According to r2SCAN with HSE06 band edges, a Bi substitutional on Zn (Bi_Zn) in ZnInGaO4 in R3m (remark: a further charge may be stable) has a highest stable charge of 3 e and a lowest stable charge of 0.00 e.